DFT results

| formula | system | theory | D(E) averaged from about 0.2 eV below to about 0.2 eV above EF [states/eV per atom] | total energy per atom referenced to zero strain [meV/atom] | mean in-plane stress (σxx + σyy)/2 (negative in compression) [N/m] |
|---|---|---|---|---|---|
| GeIn2Te4 | two-dimensional (2D) nanosheet, ε_biax = +0.75% in plane | PBEsol | 0.232 | 0.870 | 0.751 |